Calculated properties

r²SCAN+U run on Cs3Mn4P12O36 (space group Cm) finished: calculated E_g (direct) = 0.27 eV
r²SCAN shifted to the HSE06 gap with spin–orbit coupling run on As₄PaScSr₂ (space group No. 10) finished: long-wavelength limit of the optical refractive index n_∞ = 3.56, optical dielectric constant = 12.7, real part of the complex refractive index at 589 nm = 3.62, long-wavelength birefringence = 0.356, birefringence at 589 nm = 0.559, energy at which direct absorption first reaches 1 per micrometre = 0.87 eV